DFT results

Calculations on Au substituting for Pd in La2Pd2Pb in P4/mbm (1 in 12) with mBEEF (remark: doubtful: it includes the strain energy of another functional's geometry) yield a substitution energy E_sub of -0.04 eV.